First-principles data

hydroxylated (-111) face of monoclinic-phase HfO$_{2}$ bearing 2.3 terminal and 2.3 bridging OH groups per square nanometer, surface Hf atom (bonded to 6 O, and to N of the adsorbate; 1.7 Å below the adsorbate-free surface's top heavy atom) beside the adsorbed product of the step O-H* + O-Hf(NEtMe)3* → (O)2Hf(NEtMe)2* + HNEtMe (earlier: Hf(NEtMe)4 binds at O-H and loses NEtMe as HNEtMe), adsorbate coverage of 0.76 per nm²; PBEsol ΔSCF on r²SCAN+rVV10 geometries (remark: its lab check passed, but had no case like this; the product may have lower forms; less sure for a transition metal in a compound); Hf 4f7/2 core-level shift with respect to the substrate line: -0.01 eV